ZrCo2Si2 (I4/mmm)
functional: phonons alone in PBEsol, at 300 K
mean free path of electrons at 300 K: 10.7 nm

DyWB4 (Pbam)
functional: r2SCAN, at 300 K with vibrations
volume at 300 K with vibrations by r2SCAN: 10.66 Å³ per atom

Ba2OTe (No. 129)
functional: r2SCAN with independent particles and HSE06's gap, where absorption reaches 1 per μm
photon energy at which absorption reaches 1 per μm: 2.87 eV

Li2NbO3 (C2/m)
functional: DFT (r2SCAN)
volume: 9.5 Å³ per atom

BPH4 (No. 38)
functional: r2SCAN+rVV10
volume: 10.0 Å³ per atom

NaKB2O4 (No. 146)
functional: DFT (r2SCAN)
calculated band gap: 4.87 eV

TaNS2F6 (No. 148)
functional: hybrid DFT (HSE06)
calculated band gap: 3.72 eV

CdCs2O2 (No. 139)
functional: r2SCAN+rVV10
hole mass in the heaviest direction: 2.22 mₑ
holes' distance to the next band at their edge: 0.17 eV
electrons' least distance to the next band, among the states near their edge: 1.78 eV
holes' least distance to the next band, among the states near their edge: 0.00 eV
distance from the electrons' edge to the other spin's: 0.00 eV
distance from the holes' edge to the other spin's: 0.00 eV

V2O5 (No. 129)
functional: r2SCAN+rVV10
formation energy: -2.47 eV per atom
expt.: V2O5 (Pmmn): formation enthalpy = -2.3064 eV/atom (298 K)

Mg2NaSb2 (No. 164), NM calculation
functional: DFT (r2SCAN)
volume: 28.8 Å³ per atom

ZnHf7 (No. 35)
functional: DFT (r2SCAN)
density: 12.78 g/cm³
cohesive energy: 5.74 eV/atom
states at Fermi level: 0.758 per eV per atom

NaK2PO4 (No. 121)
functional: r2SCAN+rVV10
formation energy: -2.30 eV per atom